Simulation summary

BH2OC(CF3)(CHC(CF3)(O))* on Cu(111) by rev-vdW-DF2 (remark: some starts fell apart, so it may be short-lived) => adsorption-induced change in zero-point energy -0.14 eV, sum of net atomic Bader charges over the adsorbate -1.10 e, ΔΦ upon adsorption (1 adsorbate per 1.41 nm²) 0.37 eV, highest-frequency harmonic mode of the adsorbate 3058 cm⁻¹
AlH(CH3)2 on Al/Sc-terminated Al3Sc(111) by rev-vdW-DF2 (remark: some starts fell apart, so it may be short-lived) => adsorption-induced change in zero-point energy 0.02 eV, sum of net atomic Bader charges over the adsorbate -0.69 e, ΔΦ upon adsorption (1 adsorbate per 1.16 nm²) -0.23 eV, highest-frequency harmonic mode of the adsorbate 3019 cm⁻¹
Al(dmap)Cl2 adsorbed on Al/Ni-terminated NiAl(110), dmap: 1-dimethylamino-2-propoxide by rev-vdW-DF2 (remark: an adsorbate has partly split) => adsorption-induced change in zero-point energy 0.01 eV, sum of net atomic Bader charges over the adsorbate -0.41 e, ΔΦ upon adsorption (1 adsorbate per 1.64 nm²) -0.90 eV, highest-frequency harmonic mode of the adsorbate 3074 cm⁻¹
atomic I adsorbed on Si-terminated C49-TiSi2(021) (axes a < c < b) by rev-vdW-DF2 => adsorption-induced change in zero-point energy 0.02 eV, sum of net atomic Bader charges over the adsorbate -0.43 e, ΔΦ upon adsorption (1 adsorbate per 1.36 nm²) -0.16 eV, highest-frequency harmonic mode of the adsorbate 128 cm⁻¹
SiFI3 adsorbate on Ni-terminated δ-Ni2Si(100) (lattice axes b < a < c) by rev-vdW-DF2 => adsorption-induced change in zero-point energy 0.01 eV, sum of net atomic Bader charges over the adsorbate 0.08 e, ΔΦ upon adsorption (1 adsorbate per 1.05 nm²) -0.39 eV, highest-frequency harmonic mode of the adsorbate 841 cm⁻¹
PF3 adsorbed on the Al-terminated RuAl(100) surface by rev-vdW-DF2 (remark: an adsorbate has partly split; some starts fell apart, so it may be short-lived) => adsorption-induced change in zero-point energy -0.03 eV, sum of net atomic Bader charges over the adsorbate -1.85 e, ΔΦ upon adsorption (1 adsorbate per 1.07 nm²) 1.04 eV, highest-frequency harmonic mode of the adsorbate 690 cm⁻¹
Al(C2H5)I2 on the γ-TiAl(110) surface terminated by Al by rev-vdW-DF2 (remark: some starts fell apart, so it may be short-lived) => adsorption-induced change in zero-point energy -0.01 eV, sum of net atomic Bader charges over the adsorbate -0.98 e, ΔΦ upon adsorption (1 adsorbate per 1.37 nm²) 0.41 eV, highest-frequency harmonic mode of the adsorbate 2999 cm⁻¹
IrO3 adsorbate on Ir(211) by rev-vdW-DF2 => adsorption-induced change in zero-point energy 0.03 eV, sum of net atomic Bader charges over the adsorbate -1.07 e, ΔΦ upon adsorption (1 adsorbate per 1.09 nm²) 0.26 eV, highest-frequency harmonic mode of the adsorbate 673 cm⁻¹
CH3Cl adsorbate on Ni(111) by rev-vdW-DF2 => adsorption-induced change in zero-point energy 0.02 eV, sum of net atomic Bader charges over the adsorbate 0.03 e, ΔΦ upon adsorption (1 adsorbate per 0.85 nm²) -0.94 eV, highest-frequency harmonic mode of the adsorbate 3083 cm⁻¹
HCHO adsorbed on the Si-terminated HfSi(210) surface (b < c < a) by rev-vdW-DF2 => adsorption-induced change in zero-point energy 0.06 eV, sum of net atomic Bader charges over the adsorbate -1.13 e, ΔΦ upon adsorption (1 adsorbate per 1.07 nm²) 0.06 eV, highest-frequency harmonic mode of the adsorbate 2910 cm⁻¹
SiI2 adsorbed on Si-terminated hexagonal MoSi2(10-11) by rev-vdW-DF2 (remark: the surface itself rearranges) => adsorption-induced change in zero-point energy 0.03 eV, sum of net atomic Bader charges over the adsorbate -0.20 e, ΔΦ upon adsorption (1 adsorbate per 1.07 nm²) -0.08 eV, highest-frequency harmonic mode of the adsorbate 379 cm⁻¹
SiH3CH2CHCH2 on Ni/Si-terminated NiSi(111) by rev-vdW-DF2 (remark: some starts fell apart, so it may be short-lived) => adsorption-induced change in zero-point energy 0.04 eV, sum of net atomic Bader charges over the adsorbate -1.16 e, ΔΦ upon adsorption (1 adsorbate per 1.16 nm²) -0.32 eV, highest-frequency harmonic mode of the adsorbate 2965 cm⁻¹
SiCl3N(C(CH3)(NCH(CH3)2))(CH(CH3)2)(ads) on CoSi(100) with Co/Si surface termination by rev-vdW-DF2 (remark: a lower, chelated state may have been missed) => adsorption-induced change in zero-point energy -0.05 eV, sum of net atomic Bader charges over the adsorbate -0.03 e, ΔΦ upon adsorption (1 adsorbate per 1.56 nm²) -0.69 eV, highest-frequency harmonic mode of the adsorbate 3066 cm⁻¹
BF3 adsorbate on Mo(110) by rev-vdW-DF2 => adsorption-induced change in zero-point energy -0.02 eV, sum of net atomic Bader charges over the adsorbate -0.82 e, ΔΦ upon adsorption (1 adsorbate per 1.12 nm²) 0.18 eV, highest-frequency harmonic mode of the adsorbate 1022 cm⁻¹
SiBr3Cl adsorbed on the Si-terminated Mo3Si(110) surface by rev-vdW-DF2 => adsorption-induced change in zero-point energy 0.01 eV, sum of net atomic Bader charges over the adsorbate -0.03 e, ΔΦ upon adsorption (1 adsorbate per 1.35 nm²) -0.43 eV, highest-frequency harmonic mode of the adsorbate 553 cm⁻¹
adsorbed cyclo[CH2CH2CH2CH2CH2CH2] on the Al-terminated Al3Ti(110) surface by rev-vdW-DF2 => adsorption-induced change in zero-point energy 0 eV, sum of net atomic Bader charges over the adsorbate -0.09 e, ΔΦ upon adsorption (1 adsorbate per 1.4 nm²) -0.12 eV, highest-frequency harmonic mode of the adsorbate 2956 cm⁻¹